DFT results

* Si vacancy with added H near the interface of pseudomorphic Si0.75Ge0.25 on Si(001), 3.4 Å from interface 1 on the Si0.75Ge0.25 side: DFT-HSE06 (remark: one site in one model; shallow levels aren't counted) stable charge state at the VBM of Si0.75Ge0.25 0.00 e, q (EF at Si0.75Ge0.25 CBM) -1 e